Calculated properties

Formula	Space group	System	Theory	Remark	Result
Mo2H	I41/amd, tetragonal	-	PBEsol	-	cell volume per atom 11.0 A^3/atom
MgNb2Ru3	P4/mmm, tetragonal	-	r2SCAN	-	cell volume per atom 15.7 A^3/atom
AuCd2GaTe4	I-42m, tetragonal	-	B3LYP	-	calculated direct gap E_g,dir 0.815 eV
CsRb5C2O6F2	Pm, monoclinic	-	r2SCAN	-	calculated E_g 4.11 eV
mercurous fluoride	I4/mmm, tetragonal	-	rVV10	doubtful: two programs disagree under rVV10	calculated E_g 1.21 eV
Mg3GeO	Pm-3m, cubic	-	r²SCAN+D3(BJ)	-	formation enthalpy -1.26 eV per atom
BeZnSe2	Pna21, orthorhombic	-	HSE06	-	calculated E_g 3.67 eV
Hf3TaN	Pm-3m	-	r2SCAN	-	lowest Γ-point phonon frequency excluding acoustic modes (imaginary reported as negative) 119.5 cm^-1
Pt5S3Se5Te2	P3m1	at 4 GPa	LDA (VWN)	-	calculated E_g 0.00 eV
HfAu4Zn	Cmmm, orthorhombic	-	PBEsol	without LO-TO splitting	highest-frequency Γ mode without LO–TO splitting 157 cm^-1
La2Ni3Ge	P-6m2, hexagonal	biaxially strained by +1% in the (0001) plane, cell otherwise fixed	PBEsol	without LO-TO splitting	highest-frequency Γ mode without LO–TO splitting 236 cm^-1
Y5ScC4	C2/m, monoclinic	-	PBEsol	-	polycrystalline longitudinal sound velocity 4.639 km s⁻¹; shear sound speed (polycrystalline) 2.531 km s⁻¹; Debye temperature from elastic wave velocities 312.1 K
DyIrSi3	I4mm, tetragonal	under uniaxial strain of -1% in the [100] direction	PET-OMat-S (machine-learned potential)	-	strain energy per atom 0.656 meV per atom; longitudinal stress in uniaxial tension (+) or compression (−) -1.124 GPa
Mg4S2SeTe	P4mm	-	SCAN	-	cell volume per atom 20.7 A^3/atom
K2Al2SeS3	P1	-	PBEsol	doubtful	hole effective mass (harmonic mean over directions) 2.551 m_0
Nd2Ir3Pt	R-3m, rhombohedral	-	LDA	-	magnetic moment per atom 1.06 μB/atom
RbMgInBr6	P312, trigonal	lattice parameters set to RbCdInBr6 values	r2SCAN	-	lowest Γ-point phonon frequency excluding acoustic modes (imaginary reported as negative) 41.43 cm^-1; direction-averaged optical dielectric constant 2.869; zero-frequency electronic refractive index (directional average) 1.694; Δn (n_e − n_o) -0.127
BaBeGeO4	Cm, monoclinic	-	PBEsol	-	electron effective mass m* 0.46 m_0
NbMo4Si	Amm2, orthorhombic	-	vdW-DF3-opt1	-	cell volume per atom 15.3 A^3/atom
Mg2ZrO4	Pbam	-	r2SCAN	-	lowest Γ-point phonon frequency excluding acoustic modes (imaginary reported as negative) 46.81 cm^-1; direction-averaged optical dielectric constant 3.561; zero-frequency electronic refractive index (directional average) 1.887
TaNbGaB	Cm	-	HSE06	-	formation enthalpy -0.58 eV per atom
V3Mo2	R-3m, rhombohedral	pressure: 3 GPa	r2SCAN	-	average DOS within approximately ±0.2 eV of the Fermi level 0.797 states/eV per atom
Lu3GaAlN5	I4mm	on the lattice of Sc3GaAlN5	r2SCAN	-	lowest Γ-point phonon frequency excluding acoustic modes (imaginary reported as negative) -118.5 cm^-1
CuHgAs	P63mc, hexagonal	-	SOGGA	-	average DOS within approximately ±0.2 eV of the Fermi level 0.304 states/eV per atom